## β-Ga2O3 in C2/m, Ca on Ga's site next to Zr on Ga's site, charge +1, spin 1/2, on the Ga site with 6 O at a mean 2.00 Å and the Ga site with 6 O at a mean 2.00 Å, about C1 symmetry, nucleus: Zr with 6 O at 1.96 to 2.18 Å, part of the defect, 5.15 Å from the atom with the most spin
r2SCAN on HSE06 geometries results
quadrupole coupling eQVzz/h of ⁹¹Zr: 12.0 MHz
net spin on the atom (in its Voronoi cell): 0.000 electrons

## m-zirconium(IV) oxide, Ti replacing Zr adjacent to Si replacing Zr, charge +1, spin 1/2, about C1 symmetry, nucleus: Zr with 7 O at 2.04 to 2.27 Å, 2.24 Å from the atom with the most spin
hybrid DFT (HSE06) results
remark: a lower, rearranged state exists
quadrupole coupling eQVzz/h of ⁹¹Zr: 19.9 MHz
field-gradient asymmetry η: 0.76
net spin on the atom (in its Voronoi cell): -0.004 electrons
net s spin on the atom (in its PAW sphere): -0.001 electrons
net d spin on the atom (in its PAW sphere): -0.003 electrons

## hexagonal lanthanum sesquioxide in P-3m1, O vacancy defect adjacent to Zr replacing La, charge +2, spin 1/2, on the O site with 4 La at a mean 2.39 Å, about C3v symmetry, nucleus: Zr with 6 O at 2.14 to 2.18 Å, part of the defect, 4.04 Å from the atom with the most spin
DD-PBE0 on HSE06 geometries results
remark: not checked against measurements
quadrupole coupling eQVzz/h of ⁹¹Zr: -36.6 MHz

## baddeleyite-type hafnium(IV) oxide, Zr replacing Hf adjacent to Nb replacing Hf, charge -1, spin 1, about C1 symmetry, nucleus: Zr with 7 O at 1.99 to 2.28 Å, part of the defect, 3.92 Å from the atom with the most spin
PBEsol on HSE06 geometries results
remark: not checked against measurements
quadrupole coupling eQVzz/h of ⁹¹Zr: -30.3 MHz

## α-aluminum(III) oxide, Zr replacing Al adjacent to Si replacing Al, charge -1, spin 1/2, about C1 symmetry, nucleus: Zr with 6 O at 2.10 to 2.23 Å, part of the defect and with the most spin
PBEsol on HSE06 geometries results
remark: not checked against measurements; this charge is never the stable one
quadrupole coupling eQVzz/h of ⁹¹Zr: 25.5 MHz

## α-quartz SiO2 in P3221, C on Si's site next to Zr on Si's site, charge -1, spin 1/2, about C1 symmetry, nucleus: Zr with 5 O at 1.94 to 2.13 Å, part of the defect, 3.04 Å from the atom with the most spin
DD-PBE0 on HSE06 geometries results
remark: a lower, rearranged state exists
quadrupole coupling eQVzz/h of ⁹¹Zr: -54.4 MHz
net spin on the atom (in its Voronoi cell): 0.027 electrons

## ordered Hf0.5Zr0.5O2 in Pc, O vacancy defect adjacent to Ga replacing Hf, polar orthorhombic phase, Hf and Zr in alternate (001) planes, charge +2, spin 1/2, on the O site with 2 Hf and 1 Zr at a mean 2.11 Å, about C1 symmetry, nucleus: Zr with 7 O at 2.02 to 2.32 Å, 2.32 Å from the atom with the most spin
DD-PBE0 on HSE06 geometries results
quadrupole coupling eQVzz/h of ⁹¹Zr: -38.6 MHz
net spin on the atom (in its Voronoi cell): -0.011 electrons

## zirconium(IV) silicate in I4_1/amd, P replacing Si, charge 0, spin 1/2, about Cs symmetry, nucleus: Zr with 8 O at 2.19 to 2.33 Å, with the most spin
hybrid DFT (HSE06) results
remark: not checked against measurements; this charge is never the stable one
quadrupole coupling eQVzz/h of ⁹¹Zr: -55.5 MHz
field-gradient asymmetry η: 0.37

## MgO in Fm-3m, Zr on Mg's site, charge +1, spin 1/2, about D4h symmetry, nucleus: Zr with 6 O at 2.10 to 2.18 Å, part of the defect and with the most spin
PBEsol on HSE06 geometries results
remark: not checked against measurements
quadrupole coupling eQVzz/h of ⁹¹Zr: -15.9 MHz

## wurtzite aluminium nitride, Zr replacing Al adjacent to Y replacing Al, charge -1, spin 1, about Cs symmetry, nucleus: Zr with 5 N at 2.10 to 2.79 Å, part of the defect and with the most spin
PBEsol on HSE06 geometries results
remark: not checked against measurements; sensitive to the k-mesh
quadrupole coupling eQVzz/h of ⁹¹Zr: -30.6 MHz